According to ωB97M-V//ωB97X-D3(BJ), loss of I⁺ from gas-phase AlF2I⁺ leaving neutral AlF2 (remark: not checked against measurements) has a dissociation energy at 0 K of 3.67 eV. At the ωB97M-V//ωB97X-D3(BJ) level, the gas-phase dissociation HfCl(OEt)⁺ → Hf(OEt)⁺ + Cl (remark: not checked against measurements) shows a dissociation energy at 0 K of 4.38 eV. According to ωB97M-V//ωB97X-D3(BJ), bond cleavage in isolated SeO2(OH)⁻ giving SeO2⁻ + OH (remark: not checked against measurements) has a dissociation energy at 0 K of 3.03 eV. According to ωB97M-V//ωB97X-D3(BJ), the gas-phase dissociation Rh(NH2)3⁺ → Rh(NH2)2⁺ + NH2 (remark: not checked against measurements; a ground state's spin is unsure; spin-contaminated) has a dissociation energy at 0 K of 2.53 eV. At the ωB97M-V//ωB97X-D3(BJ) level, the gas-phase dissociation Hdmap⁺ → dmap + H⁺ (parent molecule: 1-dimethylamino-2-propanol, dmap: 1-dimethylamino-2-propoxyl radical) (remark: not checked against measurements) shows a dissociation energy at 0 K of 10.36 eV. According to ωB97M-V//ωB97X-D3(BJ), the gas-phase dissociation InMe3(NH3)⁺ → InMe3 + NH3⁺ (remark: not checked against measurements) has a dissociation energy at 0 K of 3.27 eV. At the ωB97M-V//ωB97X-D3(BJ) level, removal of a neutral NH2 fragment from Y(NH2)3⁺ in vacuum to leave Y(NH2)2⁺ (remark: not checked against measurements) shows a dissociation energy at 0 K of 1.58 eV. According to ωB97M-V//ωB97X-D3(BJ), the gas-phase dissociation BH2(PH3)⁻ (rearranged) → BH2⁻ + PH3 (remark: not checked against measurements; a ground state's spin is unsure) has a dissociation energy at 0 K of 4.18 eV.